| formula | symmetry | system | functional | remark | result |
|---|---|---|---|---|---|
| atomic O on the Cl-terminated Ge(111) surface, with every outermost Ge atom capped by one Cl | - | coverage 0.80 per nm² | r2SCAN+rVV10 | a bond of the surface opens | net QTAIM charge of the adsorbate -1.25 e; ΔE$_{vac}$ on adsorption 0.06 eV; absolute Hirshfeld spin moment of the adsorbate 0.00 μ_B |
| 3C-carborundum | - | Ag$_{i}$ defect | HSE | a lower state may be missing; a charge may not be stable; a further charge may be stable; this method missed its lab check | highest stable charge state 1 e |
| low-density amorphous InGaZnO$_4$ (5.53 g/cm³) | - | Zn atom (bonded to 4 O; 3.44 Å from the defect) at an O vacancy (charge +2; the missing O was bonded to 1 In, 1 Ga and 1 Zn; nearest metals Zn at 2.4 Å, In at 2.5 Å, Ga at 2.7 Å, Zn at 3.0 Å and In at 3.2 Å) | HSE06 on r2SCAN geometries | such values missed their lab check; a learned potential made the glass | ⁶⁷Zn C_Q 8.5 MHz |
| complex of one oxygen vacancy and added NH near the boundary between an amorphous SiO$_2$ film and the underlying amorphous InGaZnO$_4$ (atomistic model 2) | - | 1.7 Å into the amorphous SiO2 from interface 1 | TASK | one site in one model; shallow levels aren't counted | stable charge state q for any E$_F$ in the a-InGaZnO$_4$ gap 0.00 e |
| baddeleyite-type hafnium(IV) oxide | - | Sn$_{Hf}$-O$_{i}$ complex, charge -2, atom: O with 3 Hf at 2.06 to 2.19 Å and 5 O at 2.36 to 2.60 Å, part of the defect | PBEsol ΔSCF on r2SCAN geometries | such values missed their lab check | O 1s core-level shift with respect to the site-averaged pristine bulk value -1.37 eV |
| a-Y$_2$Si$_2$O$_7$ | - | reaction Si-O + H2O → Si-OH + H-O of one molecule with one Si-O bond, at one 1.57 Å bond picked for a low transition state, with the attacked Si bonded to 4 O, and the leaving O to 1 Si and 1 Y at an angle of 139° to the bond, with the molecule beside it, before it reacts | r2SCAN+rVV10 | a learned potential made the glass; other bonds change too | partial charge of the attacked silicon from Bader analysis 3.22 e; q$_{Bader}$(leaving O) -1.56 e; q$_{Bader}$(O of the molecule) -1.33 e; transferred-H Bader charge 0.67 e |
| N on O's site with added H near the interface of amorphous Al2O3 on amorphous InGaZnO4 | - | 2.7 Å into the amorphous InGaZnO4 from interface 2 | r²SCAN | one site in one model; includes a wider rearrangement of the stack; not checked against measurements | binding energy of H relative to a free H atom (positive if bound), charge state +1 before and after binding 2.88 eV; binding energy of H relative to a free H atom (positive if bound), Fermi level at the CBM of amorphous InGaZnO$_4$ 3.54 eV |
| CH$_3$O-covered Si-terminated C54-TiSi$_2$(111) | - | 1.36 nm² cell | RPBE//rev-vdW-DF2 | not checked against measurements; the surface itself rearranges; lies above a mixture of thinner and denser layers in rev-vdW-DF2 | integral formation energy per adsorbate at 4.4 nm⁻² coverage, vs. CH$_4$(g), H$_2$O(g) and H$_2$(g) 0.74 eV |
| Pca2₁ HfO$_2$ with an uncompensated oxygen-vacancy concentration of 1.56% of the O sublattice | - | (111) film at 0% biaxial strain, Hf32O63 cell, uniform polarization reversal through the tetragonal structure | GGA-PBEsol | not checked against measurements | ferroelectric switching barrier 78.7 meV per formula unit; energy difference between the reversed and initial states at fixed dopant positions 0.0 meV per formula unit; P$_s$ = ΔP/2 along the c axis 55.1 μC/cm² |
| tungsten monocarbide (WC) | No. 187 | free-standing 0.61 nm diameter [0001] nanowire, 8 atoms per repeat, as W4C4 | PBEsol on rescaled r2SCAN geometries | not checked against measurements; partly reconstructed from the ideal cut | energy per atom relative to the bulk crystal at 0 K 1.560 eV per atom; excess energy normalized by the nominal surface area at 0 K 3.69 J m⁻² |
| Ir_3 cluster supported on a MoSe$_2$ monolayer | - | lowest form found, unreacted with the surface | r2SCAN+rVV10 | this method missed its lab check; rests on an intact structure that is metastable against reacting with the surface; the program warned about an electronic state | E_(N−1) + E$_1$ − E$_N$ (adsorbed clusters and isolated adatom) 2.34 eV |
| the gas-phase dissociative ionization e⁻ + MoO2Cl2(OMe2) → MoOCl2(OMe2)⁺ + O + 2 e⁻ | - | - | B2GP-PLYP-D3(BJ)//ωB97X-D3(BJ) | not checked against measurements | 0 K thermochemical limit for the reaction 13.30 eV |
| B20 ruthenium monosilicide | - | Zn$_{i}$ defect | DD-RSH-CAM | a lower state may be missing; a further charge may be stable; this method missed its lab check | lower limit of the stable charge states 0.00 e |
| bare Ru(0001) slab | - | reaction Hf(OiPr)4 → C12H27HfO4* + H* (by C-H scission; Hf(OiPr)4 = tetraisopropoxohafnium) at a full inhibitor layer of butanethiol (bound by BuSH → C4H9S* + ½ H2; 5.7 per nm²), less one molecule per cell,, 1.57 nm² cell | rev-vdW-DF2//r2SCAN+rVV10 | not checked against measurements; an unconfirmed saddle | E$_{TS}$ relative to the separated reactants 0.53 eV; activation barrier from the adsorbed state 1.38 eV; TS energy on the inhibited surface relative to that on the uninhibited surface, each at its best site 2.58 eV |
| Si(111), with one H on each top Si atom | - | O atom (in C5H9O2; bonded to H and C; donating an H bond to O) of reacted acetylacetone (enol) (turned into C5H9O2 (with H from the slab, on Si)), coverage 0.87 per nm² | PBEsol ΔSCF on r2SCAN+rVV10 geometries | other products may be lower | O 1s XPS binding energy referred to the vacuum level of the surface before adsorption and calibrated to a single measured peak 537.37 eV |
| thorium segregated at the Ir(111)∥Ti(0001) coincidence interface | - | most stable site, one solute atom per 1.02 nm², matched at 16:13 surface cells, rotated by 13.9°, Ti strained by 2.7% and 2.7% | r²SCAN | an idealized interface, with no sites tried inside the Ti; the interface's composition is only metastable; a lower structure may exist | d$_{min}$(Th-Ir) at the Th solute 2.80 Å; QTAIM charge of the Th solute 1.72 e; local magnetic moment of the Th solute from Hirshfeld analysis 0.00 μ_B; atomic volume of the Th solute (Voronoi) 16.7 Å3 |
| NiAl(110) surface carrying 1.1 Cl atoms per nm² on its terrace | - | etch step *NiCl + *Cl → NiCl2(g) (the Ni is an adatom, and takes Cl from the terrace), 0.92 nm² cell | r2SCAN+rVV10 | not checked against measurements; the saddle may be that of another motion | E$_a$ 0.23 eV |
| first intermediate in the aqueous cleavage of the Si-Si bond of Si(OSiH3)(SiH3)2-SiH3 (a cluster model of silicon under its native oxide) by water | - | 3 further explicit waters, in pure water, associative path; at this point: adduct | B3LYP-D4/C-PCM | - | Si-Si bond distance (bond to the leaving group) 2.350 Å |
| unpassivated W(110) surface | - | reaction W(CO)6 → W(CO)5* + CO* (dissociative adsorption), 1.13 nm² cell | r2SCAN+rVV10 | the saddle covers only a later part of the step | zero-point contribution to the forward activation energy, from the start of the path -0.02 eV; ZPE contribution to the saddle-point energy relative to the separated reactants -0.12 eV |
| electron-attachment-induced fragmentation of vapor-phase CuF(NH$_2$) into Cu(NH$_2$)⁻ and neutral F | - | - | CCSD(T)//ωB97X-D3(BJ) | not checked against measurements | 0 K thermochemical limit for the reaction 3.47 eV |
| Ruddlesden-Popper Ba2ZrO4 | - | (001) film at +2% biaxial strain, space group P42/ncm | r2SCAN+rVV10 | not checked against measurements | oxygen character of the valence-band-edge states 0.93; barium character of the valence-band-edge states 0.06; CBM Zr fraction 0.90; CBM Ba fraction 0.07 |
| a-InGaZnO (In:Ga:Zn = 3:1:2) | - | metal atom (of those within 4 Å) whose 1s level changes most at interstitial H (charge +1) | HSE06 ΔSCF on r2SCAN geometries | not checked against measurements; a learned potential made the glass; some sites aren't minima in HSE06; some sites include a lasting rearrangement of the glass | 1σ spread of the Ga 2p core-level binding-energy shift over 6 sites where that atom is Ga 0.39 eV; 1σ spread of the In 3d core-level binding-energy shift over 10 sites where that atom is In 0.22 eV |
| F–Kr pair (neutral atoms, isolated) | - | lowest electronic state found, head-on collision, by centre-of-mass energy | scalar-relativistic Hartree-Fock | not checked against measurements | distance of closest approach at 1 eV 2.124 Å; distance of closest approach at 3 eV 1.770 Å; distance of closest approach at 10 eV 1.390 Å; distance of closest approach at 30 eV 1.111 Å; distance of closest approach at 100 eV 0.864 Å; distance of closest approach at 300 eV 0.656 Å |
| the gas-phase dissociation CoCl2(SMe2)⁻ → CoCl2⁻ + Me2S | - | - | ωB97M-V//ωB97X-D3(BJ) | not checked against measurements | energy of dissociation at 0 K 0.20 eV |